r²SCAN predicts that L12 AgAu3 [Pm-3m] has a root-mean-square band velocity at EF of 13.56 10⁵ m/s, a plasma frequency along the a axis of 8.53 eV, a plasma frequency for light polarized along b of 8.53 eV and a c-axis plasma energy ħω_p of 8.53 eV.
r²SCAN predicts that SrPdAu4 [P-6m2] has a root-mean-square band velocity at EF of 8.43 10⁵ m/s, a plasma frequency along the a axis of 4.82 eV, a plasma frequency for light polarized along b of 4.82 eV and a c-axis plasma energy ħω_p of 5.31 eV.
r²SCAN gives Y4PtCd [F-43m] a root-mean-square band velocity at EF of 1.67 10⁵ m/s, a plasma frequency along the a axis of 1.51 eV, a plasma frequency for light polarized along b of 1.51 eV and a c-axis plasma energy ħω_p of 1.51 eV.
r²SCAN predicts that Mg6Cd3In [P21/m] has a root-mean-square band velocity at EF of 8.65 10⁵ m/s, a plasma frequency along the a axis of 5.14 eV, a plasma frequency for light polarized along b of 5.78 eV and a c-axis plasma energy ħω_p of 5.36 eV.
r²SCAN predicts that Lu2Co3Al [R-3m] has a root-mean-square band velocity at EF of 3.68 10⁵ m/s.
r²SCAN gives Nb5Te4 [I4/m] a root-mean-square band velocity at EF of 3.38 10⁵ m/s, a plasma frequency along the a axis of 2.47 eV, a plasma frequency for light polarized along b of 2.47 eV and a c-axis plasma energy ħω_p of 3.16 eV.
r²SCAN gives Co2Al3 [I4/mmm] a root-mean-square band velocity at EF of 5.06 10⁵ m/s, a plasma frequency along the a axis of 4.43 eV, a plasma frequency for light polarized along b of 4.43 eV and a c-axis plasma energy ħω_p of 1.48 eV.
r²SCAN predicts that Ni3RuSi4 [Pm] has a root-mean-square band velocity at EF of 5.46 10⁵ m/s, a plasma frequency along the a axis of 4.72 eV, a plasma frequency for light polarized along b of 3.34 eV and a c-axis plasma energy ħω_p of 2.14 eV.
r²SCAN predicts that Cu4Au3Al [P4/mmm] has a root-mean-square band velocity at EF of 10.38 10⁵ m/s, a plasma frequency along the a axis of 8.03 eV, a plasma frequency for light polarized along b of 8.03 eV and a c-axis plasma energy ħω_p of 7.18 eV.
r²SCAN predicts that NbPd2 [Immm] has a root-mean-square band velocity at EF of 6.08 10⁵ m/s, a plasma frequency along the a axis of 7.07 eV, a plasma frequency for light polarized along b of 6.14 eV and a c-axis plasma energy ħω_p of 4.47 eV.
r²SCAN predicts that NbMo4 [R-3m] has a root-mean-square band velocity at EF of 8.43 10⁵ m/s, a plasma frequency along the a axis of 7.25 eV, a plasma frequency for light polarized along b of 7.25 eV and a c-axis plasma energy ħω_p of 7.47 eV.
r²SCAN predicts that Ba2MgCd6 [P-3m1] has a root-mean-square band velocity at EF of 5.44 10⁵ m/s, a plasma frequency along the a axis of 4.37 eV, a plasma frequency for light polarized along b of 4.37 eV and a c-axis plasma energy ħω_p of 3.93 eV.